Computed values

Q: What does r2SCANh give for Ag2HgGeTeSe3 (space group Cm)?
A: The E_f is -0.2 eV atom⁻¹.

Q: What does DFT-r2SCAN give for rhombohedral Al3 Co4 Ti1 (space group R-3m)?
A: The E_f is -0.6 eV atom⁻¹.

Q: What does DFT-r2SCAN give for rhombohedral Co15 Fe2 Y2 (space group R-3m)?
A: The E_f is -0.1 eV atom⁻¹.

Q: What does DFT-r2SCAN give for alpha-dilithium oxide?
A: The E_f is -2.0 eV atom⁻¹.
Measurements on Li2O (Fm-3m) find a formation enthalpy of -599.1 kJ/mol (anti-CaF2 type).

Task: estimate the DFT-r2SCAN result for tetragonal Ge1 Sc4 Se3 (space group I4/mmm).
Answer: E_f -1.7 eV atom⁻¹

Q: What does HSE06+D3 give for stibioclaudetite (SbAsO₃)?
A: The E_f is -1.3 eV atom⁻¹.

Q: What does DFT-r2SCAN give for rhombohedral B2 O6 Pt1 Sr1 (space group R-3)?
A: The E_f is -2.2 eV atom⁻¹.

Q: What does optB86b-vdW give for HfTe3 (space group P21/m)?
A: The E_f is -0.6 eV atom⁻¹.

Q: What does DFT-r2SCAN give for La2Te (space group Pnma)?
A: The E_f is -1.1 eV atom⁻¹.

Task: estimate the DFT-r2SCAN result for orthorhombic Cd1 Hf3 N1 (space group Cmcm).
Answer: E_f -0.9 eV atom⁻¹

Task: estimate the PBE0 result for Al4GeO8 (space group C2/m).
Answer: E_f -2.8 eV atom⁻¹

Task: estimate the r2SCAN+U result for tetragonal Ca1 F8 Li1 U1 (space group I-4).
Answer: E_f -3.8 eV atom⁻¹

Task: estimate the DFT-r2SCAN result for Zr₂AlN MAX phase.
Answer: E_f -1.2 eV atom⁻¹

Q: What does DFT-r2SCAN give for Ag6ZnSn (space group Pmm2)?
A: The E_f is 0.0 eV atom⁻¹.

Task: estimate the vdW-DF3-opt2 result for trigonal In1 Pt2 Se3 (space group P-3m1).
Answer: E_f -0.4 eV atom⁻¹

Q: What does DFT-r2SCAN give for rhombohedral Hf1 N4 Sc4 (space group R-3m)?
A: The E_f is -1.9 eV atom⁻¹.